First-principles data

- ScZrZn2 [P4/mmm], neutral point defect Sc_Zn, 32-atom cell, μ_i = μ_i(pure element): PBEsol defect formation enthalpy ΔH_f 1.5 eV
- YGaGe [P3m1], neutral Ge vacancy, 24-atom cell, from the pure elements: PBEsol defect formation enthalpy ΔH_f 0.6 eV
- K3NaP2O6F2 [P-3m1], neutral F interstitial, 42-atom cell, from the pure elements: SevenNet-l3i5 (machine-learned potential) defect formation enthalpy ΔH_f -1.1 eV
- In3Ga2AlAs6 [Pm], neutral point defect Ga_i, 24-atom cell, μ_i = μ_i(pure element): r2SCAN (remark: doubtful) defect formation enthalpy ΔH_f 2.6 eV
- InGaBAs3 [P1], neutral point defect V_In (site 2 of 2), 24-atom cell, μ_i = μ_i(pure element): r2SCAN+D3(BJ) (remark: doubtful: it includes the strain energy of another functional's geometry) defect formation enthalpy ΔH_f 2.3 eV
- ordered GaP0.625Sb0.375 [R3], neutral point defect V_P (site 1 of 3), 32-atom cell, μ_i = μ_i(pure element): PBEsol defect formation enthalpy ΔH_f 1.3 eV
- La2Cu4Zn3Ga [P-4m2], neutral point defect V_Zn (4-fold site), 30-atom cell, μ_i = μ_i(pure element): LDA (remark: doubtful: it includes the strain energy of another functional's geometry) defect formation enthalpy ΔH_f 1.3 eV
- Ca4PAsBr2 [P2/m], neutral Ca vacancy (next to 1 As, 3 Br and 2 P), 32-atom cell, from the pure elements: PBEsol defect formation enthalpy ΔH_f 4.6 eV
- SnSi8C [P1], neutral Sn interstitial, 30-atom cell, from the pure elements: HSE06 (remark: doubtful: it includes the strain energy of another functional's geometry) defect formation enthalpy ΔH_f 2.3 eV
- RaSr2S3 [P-3m1], neutral S vacancy (next to 6 Sr), 24-atom cell, from the pure elements: r2SCAN defect formation enthalpy ΔH_f 5.4 eV
- CoIn2O4 [Fd-3m], neutral point defect V_In, 28-atom cell, μ_i = μ_i(pure element): HSE06 (remark: doubtful: it includes the strain energy of another functional's geometry) defect formation enthalpy ΔH_f 6.4 eV
- Ti3B2 [P4/mbm], neutral point defect V_Ti (12-fold site), 30-atom cell, B-rich growth conditions: PBEsol defect formation enthalpy ΔH_f 1.0 eV
- Ca2Au3Ga4Al [P-4m2], neutral point defect V_Ca, 30-atom cell, μ_i = μ_i(pure element): PBEsol defect formation enthalpy ΔH_f 3.3 eV
- MnAlSi [Pnma], neutral point defect Si_Mn, 24-atom cell, μ_i = μ_i(pure element): LDA (remark: doubtful: it includes the strain energy of another functional's geometry) defect formation enthalpy ΔH_f 4.3 eV
- VPt4SSe9 [P3m1], neutral point defect Pt_Se (site 9 of 9), 45-atom cell, μ_i = μ_i(pure element): r2SCAN+D3(BJ) defect formation enthalpy ΔH_f 1.0 eV
- Ta5Si3N [P63/mcm], neutral Si vacancy, 36-atom cell, from the pure elements: r2SCAN defect formation enthalpy ΔH_f 2.8 eV